Q: What does r2SCAN give for orthorhombic BaLaNbO₅ in P2₁2₁2₁?
A: The density is 6.32 g/cm³, the energy above competing phases is 40 meV/atom and the cohesive energy is 6.66 eV/atom.

Q: What does r2SCAN give for orthorhombic Mo₅N₄ in Pmn2₁ (non-spin-polarized)?
A: The formation energy is -0.5 eV per atom.